Q: What does r²SCAN with half a core hole give for an O atom (neighbours In at 2.09 Å (which has 5 O), In at 2.14 Å (5 O), In at 2.22 Å (5 O), In at 2.32 Å (5 O); 2.66 Å from the defect) at an O vacancy (charge +2; the missing O was bonded to 3 In; nearest metals In at 2.3 Å, In at 2.5 Å, In at 2.7 Å, Ga at 3.2 Å and Ga at 3.6 Å) in reduced-density amorphous InGaZnO₄ (ρ = 4.75 g cm⁻³) (smeared by 1 eV, energy axis anchored to the peak position measured for ZnO) (remark: not checked against measurements; a learned potential made the glass)?
A: The absolute height of the 1st of 2 peaks in the oxygen K-edge absorption spectrum is 1.22 Mb and the X-ray absorption cross-section σ at the 2nd of 2 O K-edge peaks is 0.78 Mb.